First-principles data

Compound & Method & Remark & Result \\
\hline
NiSi$_2$/CdS(0001) & r2SCAN with HSE06 band edges & this method failed a lab check: a barrier's change between two contacts on one III–V crystal; this method failed a lab check: a barrier's change between two nitrides or other such compounds on Si or Ge & n-SBH 0.291 eV; p-SBH 1.87 eV \\
Cu(001) deposited on WO$_3$(001) (monoclinic tungsten trioxide type) & r2SCAN+rVV10 with HSE06 band edges & - & n-SBH 0.274 eV \\
IrGe/Ge(001) & r2SCAN with HSE06 band edges & - & n-SBH 0.696 eV; p-SBH -0.0432 eV \\
P63/mmc Hf2S(10-10) on F-43m BeTe(110) & r2SCAN+rVV10 with HSE06 band edges & this method failed a lab check: a barrier's change between two metals on one substrate & n-SBH 1.12 eV; p-SBH 1.27 eV \\
film of cubic HfC(100) on tetragonal BAsO$_4$(100) & r2SCAN+rVV10 with HSE06 band edges & this method failed a lab check: a barrier's change between two metals on one substrate & n-SBH 1.25 eV; p-SBH 5.49 eV \\
P6/mmm NbAu2(10-10) on Pm-3m LaAlO3(110) & r2SCAN+rVV10 with HSE06 band edges & this method failed a lab check: a barrier's change between two metals on one substrate & n-SBH 0.532 eV; p-SBH 4.34 eV \\
film of body-centered tetragonal In(110) on cubic LaP(100) & r2SCAN+rVV10 with HSE06 band edges & this method failed a lab check: a barrier's change between two metals on one substrate & n-SBH -0.423 eV; p-SBH 0.497 eV \\
Sb/CdZnTe$_2$(001) & r2SCAN with HSE06 band edges & this method failed a lab check: a barrier's change between two contacts on one III–V crystal; this method failed a lab check: a barrier's change between two nitrides or other such compounds on Si or Ge & n-SBH 1.17 eV; p-SBH 0.310 eV \\
Fm-3m VN(100) on P4/nmm SrHCl(001) & r2SCAN+rVV10 with HSE06 band edges & this method failed a lab check: a barrier's change between two metals on one substrate & n-SBH 1.58 eV; p-SBH 3.46 eV \\
film of tetragonal YB$_4$(100) on orthorhombic Ag$_2$O$_3$(110) & r2SCAN+rVV10 with HSE06 band edges & this method failed a lab check: a barrier's change between two metals on one substrate & n-SBH 0.156 eV; p-SBH 1.55 eV \\
film of trigonal HfTe$_2$(0001) on tetragonal ZnP$_2$(001) & r2SCAN+rVV10 with HSE06 band edges & this method failed a lab check: a barrier's change between two metals on one substrate & n-SBH 1.66 eV; p-SBH 0.465 eV \\
film of face-centered cubic Ag(111) on hexagonal Al$_5$C$_3$N(0001) & r2SCAN+rVV10 with HSE06 band edges & this method failed a lab check: a barrier's change between two metals on one substrate & n-SBH 0.844 eV; p-SBH 1.46 eV \\
film of fluorite-type DyH$_2$(111) on monoclinic Nb$_2$O$_5$(001) & r2SCAN+rVV10 with HSE06 band edges & this method failed a lab check: a barrier's change between two metals on one substrate; 4f levels left out & n-SBH 0.301 eV; p-SBH 3.81 eV \\
film of bcc Li(100) on cubic SiC$_2$N$_4$(100), coincidence cell 4 & r2SCAN+rVV10 with HSE06 band edges & this method failed a lab check: a barrier's change between two metals on one substrate & n-SBH 1.03 eV; p-SBH 4.53 eV \\
Fm-3m LaTe(100) on I4/mmm Ba2HfS4(001) & r2SCAN+rVV10 with HSE06 band edges & this method failed a lab check: a barrier's change between two metals on one substrate & n-SBH -0.619 eV; p-SBH 2.24 eV \\
Pm-3m VIr3(100) on Fd-3m Ca2Ta2O7(100) & r2SCAN+rVV10 with HSE06 band edges & this method failed a lab check: a barrier's change between two metals on one substrate & n-SBH 1.89 eV; p-SBH 1.83 eV \\
P-3m1 PtSe2(0001) on P63mc BeO(11-20) & r2SCAN+rVV10 with HSE06 band edges & this method failed a lab check: a barrier's change between two metals on one substrate & n-SBH 6.11 eV; p-SBH 3.48 eV \\
HfB$_2$/AlAs(110) & r2SCAN with HSE06 band edges & this method failed a lab check: a barrier's change between two contacts on one III–V crystal; this method failed a lab check: a barrier's change between two nitrides or other such compounds on Si or Ge & n-SBH 0.585 eV; p-SBH 1.41 eV \\
film of fcc Au(111) on monoclinic HfZrO$_4$(001) [ferroelectric hafnia (100)], coincidence cell 3 & r2SCAN+rVV10 with HSE06 band edges & this method failed a lab check: a barrier's change between two metals on one substrate & n-SBH 1.77 eV; p-SBH 3.95 eV \\
film of cubic MgAu(100) on matlockite-type PbBrF(001) & r2SCAN+rVV10 with HSE06 band edges & this method failed a lab check: a barrier's change between two metals on one substrate & n-SBH 0.0885 eV; p-SBH 3.17 eV \\
film of hexagonal WC(10$\bar{1}$0) on cubic PbTiO$_3$(100), coincidence cell 2 & r2SCAN+rVV10 with HSE06 band edges & this method failed a lab check: a barrier's change between two metals on one substrate & n-SBH 1.03 eV; p-SBH 1.68 eV \\
Bi(0001) on Ga2O3(010) (β-gallia structure) & r2SCAN+rVV10 with HSE06 band edges & - & n-SBH 1.25 eV \\
CuZn(110) contact to GaSe monolayer & r2SCAN+rVV10 with HSE06 band edges & this method failed a lab check: a barrier's change between two contacts, against spectra & n-SBH 0.948 eV; p-SBH 2.04 eV \\
GaN channel with a Nd$_{0.9}$Hf$_{0.1}$O$_{1.55}$ dielectric & r2SCAN with hybrid band edges & a learned potential made the glass; this method failed a lab check: barrier for electrons; 4f levels left out & conduction band offset (CBO, barrier for electrons) 1.78 eV \\
Pnma SrNbO3(100) on P42/mnm SnO2(100) & r2SCAN+rVV10 with HSE06 band edges & this method failed a lab check: a barrier's change between two metals on one substrate & n-SBH -0.383 eV; p-SBH 3.24 eV \\
P-421c Pd4S(110) on Fm-3m LiF(100) & r2SCAN+rVV10 with HSE06 band edges & this method failed a lab check: a barrier's change between two metals on one substrate & n-SBH 5.96 eV; p-SBH 5.89 eV \\
Dy on CdS(000-1) & r2SCAN with HSE06 band edges & this method failed a lab check: a barrier's change between two contacts on one III–V crystal; this method failed a lab check: a barrier's change between two nitrides or other such compounds on Si or Ge; 4f levels left out & n-SBH 0.0340 eV; p-SBH 2.13 eV \\
film of cubic LaSb(100) on rhombohedral NaBiO$_3$(0001) & r2SCAN+rVV10 with HSE06 band edges & this method failed a lab check: a barrier's change between two metals on one substrate & n-SBH -0.739 eV; p-SBH 3.37 eV \\
Sc(0001) on CaF2(111) (fluorite structure) & r2SCAN+rVV10 with HSE06 band edges & - & n-SBH 1.95 eV \\
film of α-Al(100) on orthorhombic LaYO$_3$(100) & r2SCAN+rVV10 with HSE06 band edges & this method failed a lab check: a barrier's change between two metals on one substrate & n-SBH 1.74 eV; p-SBH 4.62 eV \\
Tl/CdZnTe$_2$(110) & r2SCAN with HSE06 band edges & this method failed a lab check: a barrier's change between two contacts on one III–V crystal; this method failed a lab check: a barrier's change between two nitrides or other such compounds on Si or Ge & n-SBH 0.552 eV; p-SBH 0.925 eV \\
CuPd(110) on YTaO4(010) (M′-fergusonite structure) & r2SCAN+rVV10 with HSE06 band edges & - & n-SBH 1.52 eV \\